Calculated properties

compound & symmetry & functional & mass density [g/cc] & decomposition energy ΔE$_{d}$ (compound minus competing phases) [meV atom⁻¹] & cohesive energy [eV atom⁻¹] & density of states at the Fermi energy [per eV per atom] \\
\hline
LaPtP & #194 & r2SCAN & 9.52 & -90 & 5.89 & 0.28 \\